DFT results

Crystal	Case	Method	Remark	Bulk-based ionization potential (IP) of the surface with higher E<sub>vac</sub> [eV]	E<sub>vac</sub> − E<sub>VBM</sub>(bulk) on the side with the lower vacuum level [eV]
a free-standing (100) film of 8 cation layers cut from tetragonal (P42/nmc) Hf0.5Zr0.5O2	indexed on a 3.6 × 3.6 × 5.2 Å cell, Hf and Zr in alternate planes, with 1 × (O added as a peroxide) on each face per 37 Å² cell	r2SCAN+rVV10	the same calculation in HSE06 missed its lab check; it may have no barrier to the lower form; only metastable; the k-mesh can miss a band edge	7.03	7.00